DFT results

Compound & Space group & Functional & Formation energy [eV/atom] \\
\hline
tetragonal double perovskite Sr$_{2}$ZnWO$_{6}$ & - & DFT-r2SCAN & -2.71 \\
Mg$_{2}$ZnN$_{2}$ & I4/mmm, no. 139 & DFT-r2SCAN & -0.67 \\
Fe$_{2}$V$_{4}$O$_{13}$ & P2/m, no. 10 & r2SCAN+U & -2.11 \\
La$_{3}$Al & Pm$\bar{3}$m, no. 221 & DFT-r2SCAN & -0.22 \\